First-principles data

HSE06 predicts that O vacancy with added S near the amorphous SiO<sub>2</sub>/amorphous InGaZnO<sub>4</sub> interface (depth in a-InGaZnO<sub>4</sub> = 3.3 Å, relative to interface 1) (remark: one site in one model; the passivant doesn't stay bonded at the defect; this method missed its lab check) has an isotropic S-33 hyperfine coupling constant of the atom with the largest spin density, charge state +5 of 30.0 MHz.